Computed values

Ba2Zn5Si3 (P4mm); r²SCAN; permittivity at 633 nm (ε1) 7.8; permittivity at 633 nm (ε2) 21